Calculated properties

| compound | symmetry | theory | energy of formation [eV per atom] |
|---|---|---|---|
| LiGaSe2 | Pna21 | r²SCAN+D4 | -1.05 |